In<sub>8</sub>Bi<sub>7</sub>P in Imm2
functional: HSE06 hybrid DFT
remark: doubtful: it includes the strain energy of another functional's geometry
ΔE<sub>mix</sub> vs. P42/mnm InBi and P42/mnm InP: 32.04 meV per atom